Calculated properties

Calculations on InGa5As3Sb3 [P3m1] (+1.6% biaxial strain in the (0001) plane) with r2SCAN meta-GGA yield a volume per atom of 27.4 A^3/atom.